Simulation summary

gaseous ZrCp2Cl2 (name: dichlorobis(cyclopentadienyl)zirconium) was studied in ωB97X-D3(BJ), where its angle at Zr between the Cp ring centers equals 129 degrees.